monoclinic HfO2 [P21/c], S on O's site next to interstitial H, on the O site with 3 Hf neighbours at a mean 2.08 Å, net spin 1 μB at charge +2 and 0 μB at charge +1 by hybrid DFT (HSE06) (remark: it has rearranged away from the named sites; one charge is never the lowest (negative U); the host also self-traps holes; such energies were too low in their lab check) → vertical emission energy for radiative capture of a hole by the defect in charge state +1 0.27 eV, Franck-Condon photoionization energy for hole release from charge +2 2.81 eV
anatase (titanium dioxide), point defect Bi_Ti, net magnetization 0 μB (q = +1), 1 μB (q = 0) by HISS (remark: one charge is never the lowest (negative U); the host also self-traps holes; such values missed their lab check) → vertical emission energy for radiative capture of a hole by the defect in charge state 0 2.44 eV